Simulation summary

trigonal Ba3SnTa2O9 (space group P-3m1)
functional: r2SCAN meta-GGA
remark: doubtful: it includes the strain energy of another functional's geometry
energy of formation: -2.96 eV/atom

HfNiAu3 (space group Pnma)
functional: DFT (PBE)
energy of formation: -0.38 eV/atom

InAlO3 (space group Cm)
functional: DFT (PBE)
remark: doubtful: it includes the strain energy of another functional's geometry
energy of formation: -2.09 eV/atom

rhombohedral ScGaO3 (space group R32)
functional: MACE-MPA-0 (machine-learned potential)
energy of formation: -2.79 eV/atom